We ran DFT-PBEsol on a nitrogen-on-oxygen substitution (NO) (site 1 of 3) in CrFO4Y [C2/m] (substitution level 1/16) and found that its substitution energy is 4.64 eV.

We ran rVV10 on an aluminum-on-indium substitution (AlIn) (site 1 of 4) in In4SSeTe2 [R3m] (substitution level 1/16) and found that its substitution energy is -0.27 eV.